First-principles data

Calculations on N on O's site next to Ti on Zr's site in monoclinic ZrO2 (P21/c) (in its lowest form at each charge) with DD-r²SCAN (remark: not checked against measurements) yield a relaxation volume in charge state +3 with the Fermi level at the valence band maximum of -1.9 Å^3, a trace of the relaxation volume tensor for q = +3, EF at the CBM of -1.0 Å^3, a strain derivative of the defect formation energy, dE_f/dε, for biaxial tension in the (001) plane, q = +3, EF at the VBM of 82 meV/% and a first derivative of the defect formation energy with respect to tensile strain, [100] uniaxial stress, q = +3, Fermi level pinned at the top of the valence band of 56 meV/%.
Calculations on a bilayer of MoSiGeN4 (N-Si-N-Mo-N-Ge-N from the bottom) in AbBcBbA AbBcBbA stacking (registry given bottom first, anions in caps) with DFT-LDA (remark: not checked against measurements) yield an energy relative to AbBcBbA BcCaCcB stacking of 43.79 meV per unit cell, a vdW gap d_vdW (atomic plane to atomic plane) of 3.578 Å and a ΔV (top vacuum − bottom vacuum) of -1029.6 mV.
Calculations on W_i in alpha-MoTe2 with r²SCAN+rVV10 with HSE06 band edges (remark: a lower state may be missing; a further charge may be stable; a charge may not be stable) yield a most positive stable charge of 2 e.
With HSE06 + one-dimensional multiphonon theory, we obtain for a B_Si-Si_i pair in diamond cubic Si (#227) (spin-polarized, total moment 0 μB at charge state +1 and 1 μB at charge state 0) (remark: one charge is never the lowest (negative U); the carrier changes its orbital on the way; such values missed their lab check badly, and real capture can be far faster) a σp (direct multiphonon, 300 K, q = 0) of 9.6e-17 cm², a σp (direct multiphonon, 150 K, q = 0) of 2.4e-17 cm², a σp (direct multiphonon, 450 K, q = 0) of 2.2e-16 cm², a direct multiphonon hole capture coefficient at 300 K for the defect in charge state 0 of 1.5e-09 cm³/s and a local Arrhenius activation energy of the cross-section for capturing a hole at charge 0, near 300 K of 0.05 eV.
With PBEsol ΔSCF on r²SCAN+rVV10 geometries, we obtain for a C atom (in CH3; bonded to 3 H, and to Ge of the surface) of reacted Pt(MeCp)Me3 (split into C8H13Pt (on Ge) and CH3 (on Ge)) on bare Ge(100) p(2×2) surface with tilted dimers (0.78 nm⁻² coverage) (remark: its lab check passed, but had no case like this; other products may be lower) a C 1s binding energy (referenced to the vacuum level of the adsorbate-free surface, calibrated to one measured line) of 288.44 eV.
Calculations on the recoil ejection of O from the surface of rearranged form of fluorinated β-Ga2O3(010), with terminal F and bridging F (kick 50° from the outward normal at a random open azimuth to the O atom, which has 3 O-Ga bonds to the surface and lies 1.75 Å below the highest atom, 1.37 nm² cell at 0 K) with r²SCAN+rVV10 on r²SCAN geometries (remark: not checked against measurements) yield an unrelaxed removal energy of neutral O (all atoms fixed) of 8.09 eV.
Calculations on an N atom (bonded to 2 C, and to Ti of the surface) of intact adsorbed pyridine on TiO2(101) (anatase, clean surface) (0.86 nm⁻² coverage) with PBEsol ΔSCF on r²SCAN+rVV10 geometries (remark: not checked against measurements) yield a core-level binding-energy shift of N 1s with respect to N bonded to 2 C in pyridine vapor of 0.50 eV.
With harmonic transition-state theory on r²SCAN+rVV10//rev-vdW-DF2, we obtain for the reaction HI* → H* + I* on Ru(0001) precovered with 2.0 CH2CHCHCH2 per nm² (1.02 nm² cell) (remark: the same calculation in rev-vdW-DF2 missed its lab check on clean surfaces' barriers; any barrier to entering the layer is left out) a log10 of the reactive uptake coefficient at 300 °C, excluding site blocking by the layer of 0.0.
Calculations on Sr on Hf's site next to a vacancy of O in monoclinic HfO2 (P21/c) (on the O site with 3 Hf neighbours at a mean 2.08 Å, net spin 1 μB at charge -1 and 0 μB at charge -2) with HSE (remark: the host also self-traps holes; such energies were too low in their lab check) yield a vertical emission energy for radiative capture of a hole by the defect in charge state -2 of 3.94 eV.
With r²SCAN on HSE06 geometries, we obtain for Ge_P in 3C-GaP (q = 0, S = 1/2, approximately C1 symmetry) (remark: sensitive to the k-mesh) a N↑ − N↓ summed over all Ga atoms of 0.22 electrons, a N↑ − N↓ summed over all Ge atoms of 0.21 electrons and a N↑ − N↓ summed over all P atoms of 0.57 electrons.
Calculations on a short-circuited W(110)/wurtzite Al0.75Y0.25N(0001)/W(110) capacitor (d = 8 cation planes, chain-ordered alloy (zigzag chains of the minority cation), bcc W with in-plane lattice fixed to the film's, single domain) with HSE06 band edges on the r²SCAN+rVV10 line-up (remark: this method missed its lab check; the electrode is strained by up to 5.4%; an interface reacted) yield an electron Schottky barrier height with polarization pointing away from the interface of 0.87 eV, a φBn at the interface where P points from the film into the electrode of 1.72 eV, a hole barrier height for polarization directed away from the interface of 3.17 eV and a p-type Schottky barrier with polarisation pointing towards the interface of 2.33 eV.
With HSE, we obtain for interstitial O near the interface of orthorhombic Hf0.5Zr0.5O2(100) on amorphous SiO2 (0.2 Å into the orthorhombic Hf0.5Zr0.5O2 from interface 1, bonded to 1 Hf + 2 Zr at charge +1, bonded to 1 Hf + 2 Zr at charge -2) (remark: one site in one model; the defect moves or rebonds away from this site) a net spin magnetic moment in charge state -2 of 0.00 μB, a distance from the O atom to its nearest bonded neighbor, Zr, in the -2 charge state of 2.036 Å and an intrinsic atomic orbital (IAO) partial charge of O in charge state -2 of -0.80 e.
With r²SCAN molecular dynamics, we obtain for one impact of a neutral 25 eV Ne atom on rearranged form of bare β-Si3N4(0001) (incident along the normal, on a line that passes 1.78 Å from N 0.8 Å below the top and 0.46 Å from Si 1.9 Å below the top, slab at 0 K, depths below the host's highest atom, negative above it) (remark: one trajectory, not a mean) an E_kin of the projectile at 0.8 fs of 25.02 eV, an E_kin of the projectile at 5 fs of 24.77 eV, an E_kin of the projectile at 9.3 fs of 23.51 eV, an E_kin of the projectile at 13.6 fs of 19.23 eV, an E_kin of the projectile at 18.3 fs of 6.50 eV and an E_kin of the projectile at 20.5 fs of 3.67 eV.
Calculations on the reaction RhCp(CO)2* → Rh(CO)2* + (Cp)* on Rh(100) with optB88-vdW//rev-vdW-DF2 (remark: the same calculation in rev-vdW-DF2 missed its lab check) yield a TS energy vs. gas-phase reactant of -3.80 eV.
With r²SCAN molecular dynamics, we obtain for the recoil ejection of Ta from the surface of bare cubic TaN(100) (kick along the outward normal to the Ta atom, which has 5 Ta-N bonds to the surface and lies 0.35 Å below the highest atom, 0.77 nm² cell at 0 K, one trajectory after a recoil of 9.477 eV) a kinetic energy of Ta along the surface normal at t = 16.41 fs of 8.37 eV, a kinetic energy of Ta along the surface normal at t = 36.06 fs of 6.82 eV, a kinetic energy of Ta along the surface normal at t = 55.71 fs of 4.96 eV, a kinetic energy of Ta along the surface normal at t = 78.17 fs of 2.99 eV, a kinetic energy of Ta along the surface normal at t = 109.04 fs of 1.84 eV and a kinetic energy of Ta along the surface normal at t = 151.15 fs of 1.04 eV.
With r²SCAN, we obtain for F trapped at a vacancy in Hf (P63/mmc) (vacancies in equilibrium, under 1 bar each of HF and H2, if no compound forms) (remark: not checked against measurements) a common logarithm of the equilibrium F-to-host atom ratio in solid solution at 100 °C of -12.6, a common logarithm of the equilibrium F-to-host atom ratio in solid solution at 400 °C of -8.5 and a common logarithm of the equilibrium F-to-host atom ratio in solid solution at 800 °C of -6.6.
Calculations on an In atom (bonded to 4 O; 3.32 Å from the defect) at an O vacancy with one H 2.1 Å away (charge -1; as H on metal; the missing O was bonded to 1 In and 2 Ga; the metals nearest to the vacant site are Ga at 1.4 Å, In at 1.7 Å, Ga at 2.5 Å, Ga at 3.4 Å and Ga at 3.4 Å) in amorphous indium-gallium oxide (1:1 In:Ga) with r²SCAN (remark: not checked against measurements; a learned potential made the glass; the structure isn't a minimum in HSE06; metals trap two of the electrons, and in HSE06 such forms are almost never as stable as charge +1; without the cell's charged background, about 0.2 eV higher per unit of positive charge; with the core hole its sign may differ) yield an initial-state contribution to the In 1s binding energy shift from the average over In atoms in the defect-free film of 0.57 eV and an initial-state indium 1s core-electron binding energy minus that of the same atom without the defect of -0.17 eV.
With r²SCAN+rVV10, we obtain for the reaction O-InMe2* + H → O-InMe* + CH4 (ligand's removal by a hydrogen atom; following O-H* + InMe3 → O-InMe2* + CH4; the grafted In is bonded to one O and one OH of the surface) on α-cristobalite SiO2(101) at a hydroxyl coverage of 4.9 nm⁻² (one OH per silanol Si) (lateral cell size 1.63 nm²) an energy of the slab's highest occupied state with respect to vacuum prior to reaction of -6.59 eV, a slab LUMO energy relative to vacuum before the reaction step of -1.40 eV, an energy of the slab's highest occupied state with respect to vacuum after reaction and desorption of any gaseous byproduct of -5.13 eV and a vacuum-aligned lowest empty level of the slab after reaction and purge of any gaseous product of -3.44 eV.
Calculations on a Ga atom (with a share of the trapped electrons; neighbours O at 1.88, 1.90 and 2.02 Å; nearest metal Ga at 2.44 Å; 1.7 Å from the defect) at an O vacancy (charge 0; the missing O was bonded to 2 Ga and 1 Zn; nearest metals Ga at 1.6 Å, Ga at 1.7 Å, Zn at 2.7 Å, Ga at 3.4 Å and Zn at 3.5 Å) in amorphous phase of In-Ga-Zn-O with 2:3:1 cation stoichiometry with LAK ΔSCF on r²SCAN geometries (remark: not checked against measurements; a learned potential made the glass) yield a ΔBE(Ga 2p) relative to the Ga mean in the defect-free film of 0.06 eV.
Calculations on LiRh3 (#44) with r²SCAN+SOC + Boltzmann transport (remark: the same calculation in r2SCAN missed its lab check) yield a ρph along the a axis at 295 K of 7.65 μΩ·cm, a ρph along the b axis at 295 K of 19.6 μΩ·cm, an electrical resistivity due to phonon scattering at 295 K, current along c of 12.6 μΩ·cm and an average electrical resistivity over crystal directions at 295 K, phonon scattering only of 11.5 μΩ·cm.
Calculations on the splitting of surface-bound AlH(CH3)2 into adsorbed Al(CH3)2 and one hydrogen adatom on the aluminum-terminated (110) face of Al3Ti precovered with 8.6 bromine atoms per square nanometer (lateral cell area: 1.4 nm²) with harmonic transition-state theory on optB88-vdW//rev-vdW-DF2 (remark: the same calculation in rev-vdW-DF2 missed its lab check on clean surfaces' barriers; the layer has a lower arrangement that the search missed; the surface itself rearranges; counts from the reactant's rearranged layer; may include a further rebuilding of the surface; a lower path, on which other bonds change too, may exist; any barrier to entering the layer is left out) yield a log10 of the reactive uptake coefficient at 300 °C, excluding site blocking by the layer of -0.5.
With LDA on r²SCAN+rVV10 geometries, we obtain for a short-circuited Rh(111)/Hf0.5Zr0.5O2(111)/Rh(111) capacitor with the film in the ferroelectric Pca2_1 phase (10-cation-plane slab with ordered cations, fcc Rh epitaxially strained to the slab, atomically abrupt contacts, no domain walls, zero of polarization at cubic fluorite) (remark: not checked against measurements) a normal component of the electric field within the film (negative if directed against the polarisation) of 0.3 MV/cm.
With r²SCAN with a full core hole, we obtain for an O atom (neighbours In at 2.07 Å (which has 5 O), In at 2.10 Å (4 O), In at 2.13 Å (5 O)) in amorphous In-Ga-Zn oxide (In:Ga:Zn = 3:2:1) (defect-free, quenched sample 2, 1 eV broadening, energy scale calibrated to ZnO's measured peak) (remark: such values missed their lab check; a learned potential made the glass) an oxygen K-edge photoabsorption onset (defined by σ reaching 0.25 Mb) of 531.50 eV, a center of gravity of the O K-edge absorption from 528 to 548 eV of 538.20 eV, a 1st peak energy in O K-XANES (of 2 peaks) of 532.8 eV and an O K-edge NEXAFS peak energy (2nd peak out of 2) of 537.5 eV.
With r²SCAN+rVV10, we obtain for antipolar o-Hf0.75Zr0.25O2 (Pbca) with 12.5% Y cation substitution compensated by 3.12% vacancies on the O sublattice (fully relaxed, single Hf21Zr7Y4O62 SQS) a min(apc, bpc, cpc) of 5.051 Å, an intermediate pseudocubic lattice constant of 5.116 Å and a maximum pseudocubic lattice parameter of 5.251 Å.
Calculations on MoF6* → MoF5* + F* on I-precovered, Si-terminated tetragonal MoSi2(112) (4.8 I/nm²) (lateral cell area: 1.24 nm²) with harmonic transition-state theory on optB88-vdW//rev-vdW-DF2 (remark: the same calculation in rev-vdW-DF2 missed its lab check on clean surfaces' barriers; the surface itself rearranges; the layer rearranges into a higher form than its reference, and a lower one may exist; a ligand has nearly left the adsorbed molecule; may be too fast, as any rise to the separated fragments isn't counted) yield a log10 of the forward rate constant in s⁻¹ at 200 °C of 9.9, a log10 of the forward rate constant in s⁻¹ at 300 °C of 10.4 and a log10 of the forward rate constant in s⁻¹ at 400 °C of 10.7.
Calculations on atomic Cl adsorbed on Al-terminated γ-TiAl(110) precovered with 11.0 Cl per nm² (lateral cell area: 1.37 nm²) with rev-vdW-DF2 (remark: the surface itself rearranges; the layer rearranges into a lower form than its reference; the layer has a lower arrangement that the search missed; may include a further rebuilding of the surface; the layer is metastable) yield a d_min(Cl–Al), adsorbate Cl to surface Al of 2.30 Å.
Calculations on a Ga atom (bonded to 1 H at 1.55 Å and 3 N at 1.98 to 1.99 Å; bonded to the added H; 0.7 Å into the Al0.25Ga0.75N from the interface at the metal face (0001) of Al0.25Ga0.75N) at interstitial H (charge -1; 0.9 Å into the amorphous Si3N4 from the interface at the metal face (0001) of Al0.25Ga0.75N) in a stack of Si3N4 on the polar faces of Al0.25Ga0.75N with r²SCAN ΔSCF on HSE06 geometries (remark: atoms' shifts narrowly missed their lab check; one small model of the interface; a bond of the stack has broken) yield a Ga 2p core-level shift relative to the mean binding energy inside defect-free Al0.25Ga0.75N of -0.78 eV.
Calculations on an unsupported nanowire of diameter 0.57 nm with its axis along [110], made of AuAl2 (#225) (6 atoms per unit cell, composition Al4Au2, T = 300 K, transport along the wire axis) with r²SCAN (remark: not checked against measurements; partly reconstructed from the ideal cut; magnetic here, unlike the bulk, perhaps spuriously; another spin state competes; gapped, so only thermal carriers conduct and the value is very unsure) yield a ballistic conductance of 0.156 G₀, a Sharvin conductance per unit area of 0.0473 ×10¹⁵ S/m², a (G_bal/A)/(G_bal/A)_bulk of 0.0665 and a conductivity relative to bulk at the same constant relaxation time of 0.0176.
Calculations on Te-doped 2H-MoSe2 (P63/mmc) with 2.08% of Se sites substituted (6.7×10²⁰ cm⁻³) (layered bulk, periodic dopants (q = 0), undoped r2SCAN+rVV10 cell, w/o SOC) with TASK on r²SCAN+rVV10 geometries (remark: not checked against measurements) yield a conduction valley energy at k = K + 0.25(H − K) relative to the CBM in the undoped host of 0.032 eV, a change in the conduction valley energy at 0.25 of the K→H path relative to the band edge due to doping of 0.031 eV, an energy separation of the K valence valley below the VBM in the pristine host of 0.330 eV and a change in the K-point valence valley depth below the VBM due to doping of -0.010 eV.
With r²SCAN, we obtain for Mg at the Ir(111)/TiN(111) coincidence interface with Ti-terminated TiN (1.02 nm² of interface per solute atom, surface cell ratio 16:13, relative rotation 13.9°, residual TiN strain 0.8% / 0.8%) (remark: this method missed its lab check; an idealized interface, with no sites tried inside the TiN; the conductor would break within itself first) a Rice-Wang ΔW_sep per solute, solute retained on the cleaved TiN surface (< 0 embrittling) of 0.71 eV and a W_sep(segregated) − W_sep(clean) per unit area, solute on the TiN fracture surface of 0.11 J/m2.
Calculations on the reaction La-O + HBr → La-Br + H-O of one molecule with one La-O bond in LaAlO3 in non-crystalline form (at one representative 2.43 Å La–O bond, attacked La coordinated by 8 O, leaving O by 4 La at 103°, 105° and 110° to that bond) with rev-vdW-DF2 on r²SCAN+rVV10 geometries (remark: the same calculation in r2SCAN+rVV10 missed its lab check on reaction energies; a learned potential made the glass; other bonds change too; the search is unsure in glasses with a metal; the molecule falls apart with no barrier; the attacked bond doesn't fully break; includes a lasting rearrangement of the glass) yield an E(product) − E(empty glass) − E(free molecule) of 0.49 eV.
With ωB97X-D3(BJ), we obtain for gaseous TaCl4(Me-amd)⁻ (doublet, anion of: tetrachloro(N,N'-dimethylacetamidinato)tantalum) a zero-point vibrational energy of 3.712 eV.